{"compound": "Al₂O₃(0001) (α phase, clean surface)", "system": "C atom (bonded to 3 H and C; 2.5 Å above the adsorbate-free surface's top heavy atom; one of 2 alike) of intact adsorbed AlEt3, surface coverage 0.73 nm⁻²", "method": "HSE06 ΔSCF on r2SCAN+rVV10 geometries", "remark": "not checked against measurements; at best metastable, as a reacted form is lower", "carbon 1s core-electron binding energy shift (ΔCEBE) relative to the C site bonded to 3 H and one C in gaseous Al(C2H5)3 [eV]": -0.18}
{"compound": "α-cristobalite SiO₂(101) surface with 4.9 single silanol groups per nm²", "system": "N atom (in C16H41N4Nb; bonded to H, 2 C and Nb; donating an H bond to O; N-C 1.49 Å, N-Nb 2.38 Å) of reacted Nb(NtBu)(NEt2)3 (turned into C16H41N4Nb (with H2 from the slab, on O)), surface coverage 0.61 nm⁻²", "method": "HSE06 ΔSCF on r2SCAN+rVV10 geometries", "remark": "not checked against measurements; other products may be lower", "core-level N 1s binding-energy shift (relative to N bonded to 2 C and Nb in gaseous Nb(NtBu)(NEt2)3) [eV]": 2.76}
{"compound": "bare (110) face of tungsten", "system": "bis(2,4-dimethylpentadienyl)ruthenium adsorbed, surface cell area 1.13 nm²", "method": "r2SCAN+rVV10", "remark": "crowded by its periodic images; the adsorbed molecule has a nearly broken bond", "d_min(Ru_molecule–W_surface) [Å]": 2.57, "d_min(C_molecule–W_surface) [Å]": 2.17, "d_min(H_molecule–W_surface) [Å]": 1.95, "percentage elongation of the most stretched Ru-C bond of the adsorbate [%]": 84, "net Bader charge of the adsorbed molecule [e]": -2.98}
{"compound": "gas-phase dissociative ionization e⁻ + CuCl(CNMe) → CuCl + CNMe⁺ + 2 e⁻", "system": "CNMe: methyl isocyanide", "method": "r2SCAN-D4//ωB97X-D3(BJ)", "remark": "not checked against measurements", "thermodynamic threshold energy at 0 K [eV]": 13.74}
{"compound": "reaction Ir(acac)(CO)2* → Ir(CH3C(O)CHC(CH2)O)(CO)2* + H* on Al/Ir-terminated IrAl(110)", "system": "acac: acetylacetonate", "method": "RPBE//rev-vdW-DF2", "remark": "this method puts whole depositions too far uphill", "ΔrE for separately adsorbed species [eV]": 0.13}
{"compound": "(2×2)-O/Ru(0001) (0.25 ML, hcp hollow)", "system": "C atom (bonded to 3 H and Si; C-Si 1.87 Å; one of 3 alike) of intact adsorbed SiMe4, surface coverage 0.99 nm⁻²", "method": "r2SCAN+rVV10", "length of the C–H bond [Å]": 1.09, "vertical distance above the highest heavy atom of the adsorbate-free surface [Å]": 2.9}
{"compound": "C–Mo pair (neutral atoms, isolated)", "system": "most stable electronic state found, E = 0 for the dissociated atoms", "method": "scalar-relativistic CCSD(T)", "remark": "not checked against measurements", "interaction potential at an internuclear distance of 0.125 Å [eV]": 11574.1, "interaction potential at an internuclear distance of 0.15 Å [eV]": 8361.7, "interaction potential at an internuclear distance of 0.2 Å [eV]": 4908.8, "interaction potential at an internuclear distance of 0.25 Å [eV]": 3168.3, "interaction potential at an internuclear distance of 0.3 Å [eV]": 2098.8, "interaction potential at an internuclear distance of 0.35 Å [eV]": 1429.7}
{"compound": "tetragonal P42/nmc HfO₂ co-doped with Ta on 6.25% of cation sites and N on 3.12% of anion sites", "system": "zero stress, one Hf₃₀Ta₂O₆₂N₂ special quasirandom structure (SQS)", "method": "r2SCAN+rVV10", "remark": "the tetragonal cell is distorted, and is tetragonal only on average", "mean qB(Ta) [e]": 2.93, "mean qB(Hf) [e]": 2.73, "mean qB(O) [e]": -1.36, "mean qB(N) [e]": -1.67}
{"compound": "vacancy of N in free-standing monolayer ZrNCl (β)", "method": "dielectric-dependent range-separated hybrid r2SCAN", "remark": "a shallow level, mostly set by the cell's size; depends on the cell's size; such values missed their lab check", "transition level ε(0/+) measured from the VBM [eV]": 3.09, "transition level ε(0/+) measured down from the CBM [eV]": 0.79, "Fermi-level position of the +1/0 charge-state transition, with the vacuum level as zero [eV]": -4.88}
{"compound": "Pca2_1 HfO₂ (110) slab in vacuum (8 cation layers)", "system": "top and bottom surfaces each with 3 adsorbed NH₃ per 36 Å² cell, polar direction c", "method": "r2SCAN+rVV10", "remark": "not checked against measurements", "cation Bader charge averaged over cation layer 1 on both sides (layer 1 = outermost) [e]": 2.62, "cation Bader charge averaged over cation layer 2 on both sides (layer 1 = outermost) [e]": 2.65, "cation Bader charge averaged over cation layer 3 on both sides (layer 1 = outermost) [e]": 2.66, "cation Bader charge averaged over cation layer 4 on both sides (layer 1 = outermost) [e]": 2.66}
{"compound": "InGaZnO₄ (amorphous, bare surface)", "system": "surface O atom (bonded to Ga and In, and to In of the adsorbate; 0.2 Å below the adsorbate-free surface's top heavy atom) beside intact adsorbed InCl3, surface coverage 0.86 nm⁻²", "method": "PBEsol ΔSCF on r2SCAN+rVV10 geometries", "remark": "its lab check passed, but had no case like this; one small patch, and a learned potential made the glass", "O 1s core-level binding energy (CLBE, from the surface's pre-adsorption vacuum level, aligned to one measured peak) [eV]": 536.33, "O 1s core-level shift with respect to the substrate line [eV]": 0.24}
{"compound": "hexagonal ZnO (zinc monoxide)", "space_group": "P6₃mc", "system": "(101̄0) IDB*, 3% tensile strain normal to the plane, including the work done against the constant normal stress, periodic repeat of 32 Å", "method": "HSE06 on r2SCAN geometries", "remark": "not checked against measurements", "computed band gap of the perfect crystal [eV]": 2.454}
{"compound": "gas-phase elimination of atomic fluorine from ClF₄⁺ yielding ClF₃⁺", "method": "ωB97M-V//ωB97X-D3(BJ)", "remark": "not checked against measurements", "energy change on dissociation at 0 K [eV]": 1.93}
{"compound": "alpha-germanium(II) selenide", "system": "C_Se defect, Δμi = 0 for all elements, relative to the elemental phases", "method": "HSE06", "remark": "not checked against measurements", "defect formation energy E^f for a mid-gap Fermi level [eV]": 3.30, "most stable charge state with the Fermi level at midgap [e]": -2, "formation energy at the VBM for charge state 0 [eV]": 4.07, "formation energy at the VBM for charge state -1 [eV]": 4.33, "formation energy at the VBM for charge state -2 [eV]": 4.65}
{"compound": "beta-trisilicon tetranitride", "system": "C_Si-Hf_Si complex, charge -3, C1 symmetry, local vibrational mode: the 2nd highest of 2 found about its light atoms", "method": "HSE06 at r2SCAN's lattice", "remark": "the defect has a further local mode, which wasn't calculated; may lie within the host's longitudinal optical band", "harmonic wavenumber [cm^-1]": 1181}
{"compound": "O_i in a-In-Zn-O (In:Zn = 1:1)", "system": "peroxide-type site, coordination in charge state 0: O_a (Zn 2.02 Å, In 2.24 Å), O_b (In 2.19 Å, In 2.32 Å), Fermi level: CBM, reference: ½O₂", "method": "r2SCAN", "remark": "a learned potential made the glass; not checked against measurements, and a related check on crystals missed; one site in one model; includes a lasting rearrangement of the glass", "ΔEf (charge 0) [eV]": 0.21, "ΔEf (charge -2) [eV]": -0.24}
{"compound": "cubic Co (cobalt metal)", "space_group": "Fm3̄m", "system": "cleavage fracture on (100) planes, interlayer spacing 1.73 Å at the cleavage plane", "method": "PBEsol", "normal traction Tn at rigid opening δ = 1.05 Å [GPa]": 32.4, "normal traction Tn at rigid opening δ = 1.4 Å [GPa]": 23.2, "normal traction Tn at rigid opening δ = 1.9 Å [GPa]": 12.6, "normal traction Tn at rigid opening δ = 2.6 Å [GPa]": 4.63, "normal traction Tn at rigid opening δ = 3.6 Å [GPa]": 0.86}
{"compound": "monoclinic InAl₇N₈ (indium aluminum nitride)", "space_group": "Cm", "system": "B_N defect, ordered alloy, Wyckoff position 2a, coordinated by 4 Al at an average distance of 1.94 Å", "method": "DD-RSH-CAM", "shortest B–Al separation, defect charge -1 [Å]": 2.04, "B off-site displacement, q = -1 [Å]": 0.03, "shortest B–Al separation, defect charge -2 [Å]": 2.00, "B off-site displacement, q = -2 [Å]": 0.06}
{"compound": "amorphous TiO₂ with 4.1×10¹⁴ OH/cm²", "system": "reaction O-H* + Ti(NMe2)4 → O-Ti(NMe2)3* + HNMe2 (Ti(NMe2)4 = tetrakis(dimethylamido)titanium) at a full inhibitor layer of acetic acid (bound by AcOH + OH* → C2H3O2* + H2O; 4.1 per nm²), less one molecule per cell,, surface cell area 1.46 nm²", "method": "optB88-vdW//r2SCAN+rVV10", "remark": "not checked against measurements; from a constrained structure, not a true saddle; one patch of a glass that a learned potential made", "transition-state energy relative to the separated reactants [eV]": -1.05}
{"compound": "aqueous Al-N scission with H₃PO₄ as the etching species (Al(OH)₂(H₂O)-NHAl(OH)₂(H₂O) cluster for AlN)", "system": "pathway with the entering group first bound to the metal, at 1 M etchant with 3 more explicit waters", "method": "LC-ωPBE-D3(BJ)/SMD//B3LYP-D4", "remark": "this method missed its lab check; the metal has fewer neighbors than in many solids, so may react far more easily than its film; the metal may hold too few waters; ωB97M-V's barriers on metals are below measured ones; forms with a further bridge, which can be much lower, were left out", "activation free energy at 25 °C (largest rise from the reactants or any earlier minimum) [kJ/mol]": 57.2, "log10 of the Eyring rate constant per bond (s⁻¹) at 25 °C and 1 M etchant": 2.8}
{"compound": "GaN (gallium mononitride)", "system": "P_N-Gaᵢ complex, charge state +3", "method": "r2SCAN", "Ga QTAIM charge (single atom, 3.0 Å from the defect centre, higher-valued of 2 site types there) [e]": 1.58, "q_Bader(N) for one atom 3.1 Å from the defect center [e]": -1.63, "q_Bader(Ga) for one atom 3.3 Å from the defect center [e]": 1.50, "average net Bader charge of 2 gallium atoms at a distance of 3.6 Å from the defect centre [e]": 1.59, "q_Bader(N) for one atom 4.5 Å from the defect center [e]": -1.59}
{"compound": "zb-ZnO:Ca with Ca on 25% of cation sites", "system": "zero stress, one Zn₃₆Ca₁₂O₄₈ special quasirandom structure (SQS)", "method": "LDA", "remark": "not checked against measurements", "relative energy with respect to the wurtzite phase [meV per formula unit]": 41.1}
{"compound": "4H-carborundum", "system": "N_C-O_C complex, 4H polytype, charge 0, spin 1/2, on the hexagonal site of C and the quasi-cubic site of C, about Cs symmetry, nucleus: Si with 4 C at 1.87 to 1.90 Å, 3.1 Å from the atom with the most spin, mean of 2 alike", "method": "r2SCAN on HSE06 geometries", "remark": "this charge is never the stable one; the isotropic part lacks core polarization", "A_iso(²⁹Si) [MHz]": -39.6, "²⁹Si anisotropic HFCC A_aniso (A∥ = A_iso + 2A_aniso) [MHz]": -0.70}
{"compound": "N on O's site in amorphous In-Ga-Zn oxide (In:Ga:Zn = 2:1:2)", "system": "at an O site originally bonded to Ga at 1.90 Å, Zn at 2.05 Å, Zn at 2.05 Å, Zn at 2.05 Å, Fermi level at the conduction band minimum, against ½N2 and ½O2", "method": "HISS", "remark": "a learned potential made the glass; not checked against measurements, and a related check on crystals missed; one site in one model", "ΔEf (charge +1) [eV]": 4.52, "ΔEf (charge -1) [eV]": 3.75}